Si5C3 (space group Pm) by GGA-PBEsol → DOS within ~0.4 eV of EF 0.146 states/eV per atom
NbW2MoSe8 (space group Pmm2), neutral Se-on-W antisite (site 1 of 2), 24-atom cell by PBE+D3(BJ) → DOS within ~0.4 eV of EF 0.447 states/eV per atom